Calculated properties

amorphous Ga-Zn oxide (Ga:Zn = 2:1), 24 Zn atoms, defect-free, quenched sample 3
functional: HSE06 on r²SCAN geometries
remark: such values missed their lab check; a learned potential made the glass
mean absolute C_Q(⁶⁷Zn) (all sites): 23.9 MHz
average magnitude of C_Q(⁶⁷Zn) for the 16 Zn atoms bonded to 4 O: 24.5 MHz
average magnitude of C_Q(⁶⁷Zn) for the 5 Zn atoms bonded to 5 O: 19.9 MHz